DFT results

## C on Si's site near the interface of SiO2 on 4H-SiC(11-20), 0.6 Å into the amorphous SiO2 from interface 2, at a site bonded to 1 C + 3 O
hybrid DFT (HSE06) results
remark: one site in one model; this method missed its lab check
+2/0 CTL referenced to the 4H-SiC VBM: 0.40 eV
+2/0 transition level below the CBM of 4H-SiC: 2.73 eV
E_t − E_v (+2/0), a-SiO₂: 2.52 eV
CTL (+2/0) depth below the a-SiO₂ CBM: 4.95 eV